Simulation summary

Crystal & Symmetry & Case & Functional & Binding energy of a single interstitial F atom [eV] & Excess volume of the cell with one added F atom over the pristine cell [Å^3] & F-induced change in net cell magnetic moment (one atom added) [μB] \\
\hline
Hf₃Zn₃N & Fd3̄m, no. 227 & fluorine interstitial defect (Fᵢ) & r²SCAN & 3.01 & 1.4 & 0.00 \\